Calculated properties

rhombohedral Rb3Ru2O8 in R-3m (double counting: following, kelvin: 600) was studied in PBEsol+DMFT at 600 K, paramagnetic, where its DMFT bandgap Eg in the PM phase equals 0.0 eV, its largest long-lived local moment along one axis in paramagnetic DMFT equals 0.9 μ_B and its largest DMFT instantaneous on-site magnetic moment (z component) equals 1.82 μ_B.
Within r2SCAN meta-GGA, monoclinic LiMgInPb3 in C2 is found to have a net spin moment of 0.00 Bohr magnetons per atom.
tetragonal UAsTe in I4/mmm was studied in r2SCAN meta-GGA, where its formation energy from the elements equals -1.01 eV atom⁻¹.
Within r²SCAN+rVV10, trigonal Cs3KFeSe3 in P31c is found to have a density of 4.02 g/cm3 and an E_coh per atom of 3.17 eV atom⁻¹.
Within DFT (PBE), LaIrIn in P-62m is found to have a density of 10.46 g/cm3, a formation energy with respect to competing phases of -40 meV per atom, an E_coh per atom of 5.29 eV atom⁻¹ and a D(EF) of 0.90 per eV per atom.
Within r2SCAN meta-GGA, orthorhombic UCrC2 in Pnma is found to have a formation energy from the elements of -0.21 eV atom⁻¹.
hexagonal Zr3Re3Si2B in P-62m was studied in r2SCAN meta-GGA, where its density equals 10.90 g/cm3, its formation energy with respect to competing phases equals 73 meV per atom, its E_coh per atom equals 6.86 eV atom⁻¹ and its D(EF) equals 0.54 per eV per atom.
K3Mn2Sb2As2 in P4mm was studied in DFT (PBE), where its formation energy from the elements equals -0.28 eV atom⁻¹.
Within HSE06 hybrid DFT, Li4MgS3 in P-43m is found to have a computed Eg of 1.80 eV.
Within r2SCAN meta-GGA, tetragonal U2Os4Ir2B in I4/mmm is found to have an average volume per atom of 15.3 A^3/atom.
Within r2SCAN meta-GGA, Mn2FeAl in P4mm is found to have an average volume per atom of 13.3 A^3/atom.
cubic Cs2PbPdCl6 in Fm-3m was studied in r²SCANh, where its net spin moment equals 0.00 Bohr magnetons per atom.